Computed values

IrPd3Sn4Sr2 in P-4m2 | DFT (r2SCAN) | bulk modulus 85 GPa
Ca4N4Si in P2_1/c | DFT (r2SCAN) | bulk modulus 92 GPa
Nb4GeC3 in P63/mmc | DFT (r2SCAN) | bulk modulus 238 GPa
MnIn2SnO6 in R-3 | r2SCAN+U | bulk modulus 116 GPa
CrCuPd6 in P4/mmm | DFT (r2SCAN) | bulk modulus 173 GPa
type-I clathrate Ba4Ga3Si20 | DFT (r2SCAN) | bulk modulus 80 GPa
BO9Tb3W in P6_3 | DFT (r2SCAN) | bulk modulus 141 GPa
AgAu2Zn2 in P4/mbm | DFT (r2SCAN) | bulk modulus 120 GPa
Mg4Pd5Sn4 in R3m | DFT (r2SCAN) | bulk modulus 95 GPa
CoIrPtTi in Pmmm | DFT (r2SCAN) | bulk modulus 242 GPa
Cr2O6ScY in R3 | r2SCAN+U | bulk modulus 181 GPa
CaZn4Ge3 in P4/mmm | DFT (r2SCAN) | bulk modulus 70 GPa